DFT results

crystal  space group  theory  atomic volume [Å^3/atom]
Rb2VSe3  Fmmm  r2SCAN+rVV10  36.7